Calculated properties

DFT (LDA) gives trigonal SrFeCr2O8 (P-3m1, No. 164) (under uniaxial strain of +2% in the [11-20] direction) a net moment of 0.33 μB per atom.
DFT-r2SCAN predicts that tetragonal Ga7N5P2 (I-4m2, No. 119) (under uniaxial strain of -2% in the [001] direction) has a volume of 13.5 Å³ per atom.
rev-vdW-DF2 gives InAl3Se4 (P63mc) (on the lattice of InAl3Te4) a median energy of the optical transitions of 4.244 eV.
DFT-r2SCAN gives CdZn7S6Se2 (P3m1) a volume of 21.0 Å³ per atom.
MACE-MPA-0 (machine-learned potential) gives tetragonal FeRh4ZnCd2 (P4/mmm, No. 123) (remark: not the ground state) a shear modulus (Hill average) of 48.64 GPa, a Young's modulus (Hill average) of 131.8 GPa, an elastic constant C11 of 236.1 GPa, an elastic constant C12 of 83.55 GPa, an elastic constant C13 of 132.7 GPa and an elastic constant C33 of 188.9 GPa.
HISS+SOC gives rhombohedral Hf2Zr2C3O (R-3m, No. 166) (under 5 GPa) a calculated band gap of 0.00 eV.
DFT-r2SCAN gives monoclinic Co2Ni (C2/m, No. 12) an energy of formation of -0.02 eV per atom.
HSE06+D3 predicts that orthorhombic C6H11NO2 (Pna21, No. 33) (under 2 GPa) has a volume of 7.2 Å³ per atom.